Computed values

Compound & Space group & Theory & Result \\
\hline
Ni2BiBP2O10 & P2_1/m & r²SCAN+U & one-dimensional r.m.s. amplitude of vibration of bismuth atoms at 0 K 0.031 Å; one-dimensional r.m.s. amplitude of vibration of nickel atoms at 0 K 0.041 Å; one-dimensional r.m.s. amplitude of vibration of boron atoms at 0 K 0.050 Å; one-dimensional r.m.s. amplitude of vibration of phosphorus atoms at 0 K 0.038 Å; one-dimensional r.m.s. amplitude of vibration of oxygen atoms at 0 K 0.055 Å \\
SrCa2F6 & I4/mmm & r²SCAN & one-dimensional r.m.s. amplitude of vibration of strontium atoms at 0 K 0.038 Å; one-dimensional r.m.s. amplitude of vibration of calcium atoms at 0 K 0.047 Å; one-dimensional r.m.s. amplitude of vibration of fluorine atoms at 0 K 0.062 Å \\
Cs2Al2O9As2 & P-1 & r²SCAN & one-dimensional r.m.s. amplitude of vibration of cesium atoms at 0 K 0.050 Å; one-dimensional r.m.s. amplitude of vibration of aluminum atoms at 0 K 0.048 Å; one-dimensional r.m.s. amplitude of vibration of arsenic atoms at 0 K 0.040 Å; one-dimensional r.m.s. amplitude of vibration of oxygen atoms at 0 K 0.067 Å \\
Y3La5O12 & I2_12_12_1 & r²SCAN & one-dimensional r.m.s. amplitude of vibration of lanthanum atoms at 0 K 0.032 Å; one-dimensional r.m.s. amplitude of vibration of yttrium atoms at 0 K 0.035 Å; one-dimensional r.m.s. amplitude of vibration of oxygen atoms at 0 K 0.058 Å \\
IrLaO3 & Pnma & r²SCAN & one-dimensional r.m.s. amplitude of vibration of lanthanum atoms at 0 K 0.033 Å; one-dimensional r.m.s. amplitude of vibration of iridium atoms at 0 K 0.026 Å; one-dimensional r.m.s. amplitude of vibration of oxygen atoms at 0 K 0.056 Å \\
Ga2Te5 & C2/m & r²SCAN+rVV10 & one-dimensional r.m.s. amplitude of vibration of gallium atoms at 0 K 0.048 Å; one-dimensional r.m.s. amplitude of vibration of tellurium atoms at 0 K 0.043 Å \\
Cu3Ho3Sb4 & I-43d & r²SCAN & one-dimensional r.m.s. amplitude of vibration of holmium atoms at 0 K 0.036 Å; one-dimensional r.m.s. amplitude of vibration of copper atoms at 0 K 0.044 Å; one-dimensional r.m.s. amplitude of vibration of antimony atoms at 0 K 0.035 Å \\
FeY2O5 & Pnma & r²SCAN+U & one-dimensional r.m.s. amplitude of vibration of yttrium atoms at 0 K 0.036 Å; one-dimensional r.m.s. amplitude of vibration of iron atoms at 0 K 0.037 Å; one-dimensional r.m.s. amplitude of vibration of oxygen atoms at 0 K 0.057 Å \\
α-TiNBr & Pmmn & r²SCAN+rVV10 & one-dimensional r.m.s. amplitude of vibration of titanium atoms at 0 K 0.041 Å; one-dimensional r.m.s. amplitude of vibration of nitrogen atoms at 0 K 0.053 Å; one-dimensional r.m.s. amplitude of vibration of bromine atoms at 0 K 0.047 Å \\
FeNi2SbO6 & R3 & r²SCAN+U & one-dimensional r.m.s. amplitude of vibration of nickel atoms at 0 K 0.038 Å; one-dimensional r.m.s. amplitude of vibration of iron atoms at 0 K 0.038 Å; one-dimensional r.m.s. amplitude of vibration of antimony atoms at 0 K 0.028 Å; one-dimensional r.m.s. amplitude of vibration of oxygen atoms at 0 K 0.052 Å \\
perovskite TcCaO3 & - & r²SCAN & one-dimensional r.m.s. amplitude of vibration of calcium atoms at 0 K 0.048 Å; one-dimensional r.m.s. amplitude of vibration of technetium atoms at 0 K 0.029 Å; one-dimensional r.m.s. amplitude of vibration of oxygen atoms at 0 K 0.056 Å \\
WMnO4 & P2/c & r²SCAN+U & one-dimensional r.m.s. amplitude of vibration of manganese atoms at 0 K 0.043 Å; one-dimensional r.m.s. amplitude of vibration of tungsten atoms at 0 K 0.028 Å; one-dimensional r.m.s. amplitude of vibration of oxygen atoms at 0 K 0.055 Å \\